Computed values

RPBE//r²SCAN+rVV10 gives the reaction BH3(g) → BH2* + H* (dissociative adsorption) at the two atoms of one dimer (bare Si and bare Si) on clean Si(001)-2×1 with one Sn atom just underneath the site (lateral cell area of 2.36 nm²) (remark: r2SCAN+rVV10 missed its lab check on barriers) an activation barrier (from the adsorbed state) of 0.08 eV, a transition-state energy (relative to the separated reactants) of -1.54 eV and a reverse barrier of 0.05 eV.
HSE06-D3(BJ)//r²SCAN+rVV10 predicts that the ligand transfer F* + Al(C2H5)3 → C2H5* + AlF(C2H5)2, which hands C2H5 to a top Zn atom (originally bonded to 4 F and 1 O) on fluorinated wurtzite ZnO(10-10), with 11.9 F per nm² (1.34 nm² cell) (remark: r2SCAN+rVV10 missed its lab check on barriers; a higher saddle may lie on the way; a lower path may exist; a structure isn't fully relaxed; its electronic state is in doubt; the surface is metastable, as it has a lower form) has an activation barrier (from the adsorbed state) of 0.01 eV.
HSE06-D3(BJ)//r²SCAN+rVV10 predicts that the etch step (*Si)SiF3 + H2O(g) → *SiH + SiF3(OH)(g) (H2O breaking the last Si-Si back bond; once the site has reacted with 2 HF) on (110) surface of silicon with every outermost atom terminated by a single hydrogen atom (1.25 nm² slab model) (remark: r2SCAN+rVV10 missed its lab check on barriers) has an activation barrier (from the adsorbed state) of 1.10 eV and a transition-state energy (relative to the separated reactants) of 0.95 eV.
r²SCAN+rVV10 predicts that the etch step (*Ge)(*Si)SiCl2 → the surface without it + SiCl2(g) (SiCl2 leaving; once the site has reacted with 1 Cl2) on Si<sub>0.5</sub>Ge<sub>0.5</sub>(100) 2×1 with a single Cl bonded to each dimer atom (A = 1.22 nm² per surface cell) (remark: this method missed its lab check on barriers; a lower path may exist; includes the strain of a crowded layer; no saddle was found; one random arrangement of the alloy) has an activation barrier of 1.94 eV and an overall barrier (largest rise from any state to a later one, desorption included) of 1.94 eV.
RPBE//r²SCAN+rVV10 gives the reaction Mo(cht)(CO)3 → C10H7MoO3* + H* (by C-H scission; Mo(cht)(CO)3 = tricarbonyl(cycloheptatriene)molybdenum) on clean C54-TiSi<sub>2</sub>(001) (slab cell with a surface area of 1.57 nm²) (remark: r2SCAN+rVV10 missed its lab check on barriers; a lower path may exist; a lower, reacted state exists; includes a rearrangement of the surface; other bonds change too; the adsorbed molecule has a nearly broken bond; the slab has a lower form) an activation barrier (from the adsorbed state) of 1.44 eV.
HSE06-D3(BJ)//r²SCAN+rVV10 gives the reaction Mo(C6H6)2 → C12H11Mo* + H* (by C-H scission) on Cu<sub>2</sub>O(100) with a bridging OH density of 5.6 nm⁻², as a model of the native oxide on Cu (slab cell with a surface area of 1.43 nm²) (remark: r2SCAN+rVV10 missed its lab check on barriers; a lower path may exist) an activation barrier (from the adsorbed state) of 2.03 eV.
ωB97M-V//r²SCAN+rVV10 predicts that the etch step *OH + *OH → *O + H2O(g) (H2O forming from OH and a neighbouring OH; once the site has reacted with 2 HCl) on bare a-HfO<sub>2</sub> slab (A = 1.19 nm² per surface cell) (remark: not checked against measurements; one patch of a glass that a learned potential made; the initial surface may have a lower form) has an activation barrier of 1.26 eV and a reverse barrier (from the adsorbed products) of 0.34 eV.
RPBE//r²SCAN+rVV10 gives the reaction Hhfac → hfac* + H* (by O-H scission; Hhfac = hexafluoroacetylacetone (enol)) on bare (111) face of copper (slab cell with a surface area of 0.88 nm²) (remark: r2SCAN+rVV10 missed its lab check on barriers) an activation barrier (from the adsorbed state) of -0.19 eV and a transition-state energy (relative to the separated reactants) of 1.67 eV.
RPBE//r²SCAN+rVV10 gives the reaction O-H* + (O)2AlEt* → (O)3Al* + C2H6 (later ligand exchange; following O-H* + AlEt3 → O-AlEt2* + C2H6 and then O-H* + O-AlEt2* → (O)2AlEt* + C2H6; the grafted Al is bonded to two O of the surface) on amorphous SiO<sub>2</sub> surface with an OH density of 4.1 nm⁻² (lateral cell area of 1.45 nm²) (remark: r2SCAN+rVV10 missed its lab check on barriers; may be largely strain; one patch of a glass that a learned potential made) an activation barrier of 1.29 eV.
rev-vdW-DF2//r²SCAN+rVV10 gives the reaction Si3H8(g) → SiH(SiH3)2* + H* (dissociative adsorption) at the two atoms of one dimer (bare Ge and bare Ge) on clean Ge(001)-(2×1) (lateral cell area of 2.56 nm²) (remark: r2SCAN+rVV10 missed its lab check on barriers) an activation barrier (from the adsorbed state) of 0.55 eV, a transition-state energy (relative to the separated reactants) of -0.09 eV, a reverse barrier of 1.56 eV and an overall barrier (largest rise from any state to a later one) of 0.55 eV.
rev-vdW-DF2//r²SCAN+rVV10 gives the reaction Ru(dmbd)(CO)3 → Ru(dmbd)(CO)2* + CO* (Ru(dmbd)(CO)3 = tricarbonyl(2,3-dimethylbutadiene)ruthenium) on bare Mo(110) (1.12 nm² cell) (remark: r2SCAN+rVV10 missed its lab check on barriers; a lower path may exist) an activation barrier (from the adsorbed state) of 0.44 eV and a transition-state energy (relative to the separated reactants) of -4.63 eV.
optB88-vdW//r²SCAN+rVV10 gives the reaction CHO2* + H* → HCOOH at a full inhibitor layer of HCOOH (bound by HCOOH + OH* → CHO2* + H2O; 4.5 per nm²) on amorphous Al<sub>2</sub>O<sub>3</sub> surface with an OH density of 7.2 nm⁻² (slab cell with a surface area of 1.11 nm²) (remark: r2SCAN+rVV10 missed its lab check on layers' densities and losses; one patch of a glass that a learned potential made; other bonds change too; the slab has a lower form) an activation barrier of 1.01 eV, a reaction energy (to the adsorbed products) of 0.90 eV, a reaction energy (to the separated products) of 1.43 eV and a desorption energy of the gaseous product of 0.53 eV.